First-principles data

At the DFT (PBEsol) level, Mn₅FeSi₂ in Amm2, orthorhombic (remark: doubtful: it relaxed to a cell whose proportions differ from the given one's by over 8%) shows a density of electronic states g(E) within roughly 0.2 eV on either side of the Fermi level of 1.060 states/eV per atom, a spin polarization near the Fermi level of 21.44 % and a largest on-site spin moment of 1.517 Bohr magnetons.

According to LAK, FePt₂Ni in P3m1, trigonal has a density of electronic states g(E) within roughly 0.2 eV on either side of the Fermi level of 0.963 states/eV per atom, a ⟨vF⟩ of 3.519 10⁵ m/s, a spin polarization near the Fermi level of -63.68 % and a largest on-site spin moment of 3.162 Bohr magnetons.

At the DFT (PBE) level, a two-dimensional (2D) nanosheet of CoFePBr shows a density of electronic states g(E) within roughly 0.2 eV on either side of the Fermi level of 0.645 states/eV per atom.

At the DFT (PBEsol) level, In2GaSb3 in P3m1 (+3% biaxial strain in the (10-10) plane) shows a density of electronic states g(E) within roughly 0.2 eV on either side of the Fermi level of 0.041 states/eV per atom, a strain-induced change in total energy of 14.62 meV per atom and an average in-plane stress (σxx + σyy)/2 (tensile > 0) of 2.336 GPa.

At the DFT (PBE) level, BaSbBr in Fmmm, orthorhombic shows a density of electronic states g(E) within roughly 0.2 eV on either side of the Fermi level of 0.650 states/eV per atom.

At the DFT (PBEsol) level, Cs₂TaCl₆ in Fm-3m, cubic shows a density of electronic states g(E) within roughly 0.2 eV on either side of the Fermi level of 0.909 states/eV per atom.

At the DFT-LDA level, SrNbO₃ in P4/mbm, tetragonal (ε_[001] = -0.8%, uniaxial) shows a density of electronic states g(E) within roughly 0.2 eV on either side of the Fermi level of 0.241 states/eV per atom, a strain-induced change in total energy of 0.773 meV per atom and an applied uniaxial stress (σ > 0 for tension) of -2.548 GPa.

According to DFT (PBEsol), ZrCu₅ in F-43m, cubic has a density of electronic states g(E) within roughly 0.2 eV on either side of the Fermi level of 0.565 states/eV per atom.